crystal  symmetry  case  method  remark  Fermi contact hyperfine coupling a_iso of ¹⁷O [MHz]  ¹⁷O dipolar hyperfine coupling T (A∥ = a_iso + 2T) [MHz]
monoclinic HfO2  P21/c  Pb on Hf's site, charge -1, spin 1/2, about C1 symmetry, nucleus: O with 2 Hf at 1.99 to 2.08 Å and 1 Pb at 2.18 Å, 2.18 Å from the atom with the most spin  r²SCAN on HSE06 geometries  this charge is never the stable one; in a test radical the isotropic part was over 25% off the all-electron value  -64.0  -15.2
baddeleyite (ZrO2)  -  scandium–carbon defect pair (Sc_Zr–C_O), charge +1, spin 1, on the O site with 3 Zr at a mean 2.09 Å, about C1 symmetry, nucleus: O with 3 Zr at 2.04 to 2.13 Å, 2.74 Å from the atom with the most spin  r²SCAN on HSE06 geometries  in a test radical the isotropic part was over 25% off the all-electron value  -9.38  -3.60